Computed values

According to SevenNet-l3i5+D3(BJ) (machine-learned potential), As₂SO₂ [C2] (remark: doubtful: the cell and its end members may not have kept one structure) has an E_mix (ref. As₂O₃ and As₂S₃, both C2) of 47.14 meV atom⁻¹.